Computed values

melt-quenched amorphous InGaZnO4 (quench rate 270 K/ps), Zn atom (bonded to 4 O; to 3 O without the defect; 2.83 Å from the defect) at interstitial H (charge -1; as a hydroxyl; nearest metals Zn at 2.6 Å, Zn at 2.7 Å, Zn at 2.8 Å, In at 2.9 Å and In at 3.3 Å)
functional: HSE06 on r²SCAN geometries
remark: such values missed their lab check; a learned potential made the glass; metals trap two of the electrons, and in HSE06 such forms are almost never as stable as charge +1; includes a lasting rearrangement of the glass
QCC C_Q for Zn-67: -34.9 MHz